Computed values

The band of the skeletal bend at CH bonded to two C and Ir (mixed with the skeletal bend at Ir bonded to four C and two O; the higher in wavenumber of 2 such; one mode per cell) at the reacting site after the step O-H* + Ir(EtCp)(cod) → O-Ir(cod)* + EtCpH (cod = 1,5-cyclooctadiene) on α-cristobalite SiO2(101) with 4.9 single silanols per nm² (1.6 nm² cell) was studied in PBEsol (remark: not checked against measurements; another conformer than in r2SCAN+rVV10; the product may have lower forms; rough, from few k-points), where its integrated IR absorption intensity per cell, summed over both in-plane polarisations equals 8.6 km/mol.